compound, space group, system, theory, hole mass (harmonic mean over directions) [m_e]
Ga3N3H2, -, 2D sheet, DFT-PBEsol, 1.422
ordered Sn0.75Si0.25O2, "Cmmm, no. 65", external pressure of 10 GPa, DFT (LDA), 1.472